Calculated properties

Formula	Space group	Case	Method	Remark	Result
hexagonal diamond tin	-	-	DFT (PBE)	doubtful	near-Fermi-level density of states (DOS, window half-width ≈ 0.2 eV) 0.038 states/eV per atom
SrNi2Ge2	I4/mmm	fixed LaNi2Ge2 cell	vdW-DF-cx	-	near-Fermi-level density of states (DOS, window half-width ≈ 0.2 eV) 0.648 states/eV per atom
ordered MnNi2In0.5Ga0.5	R-3m	-3.6% [1-100] uniaxial strain, lateral dimensions fixed	DFT (PBEsol)	-	near-Fermi-level density of states (DOS, window half-width ≈ 0.2 eV) 0.629 states/eV per atom; spin polarization around the Fermi energy -25.17 %; maximum spin magnetic moment on a single atom 3.276 μ_B; σ (uniaxial, tension positive) -11.81 GPa
LaCd2	P6/mmm	-	DFT-LDA	-	near-Fermi-level density of states (DOS, window half-width ≈ 0.2 eV) 0.647 states/eV per atom; average Fermi velocity 5.144 10⁵ m/s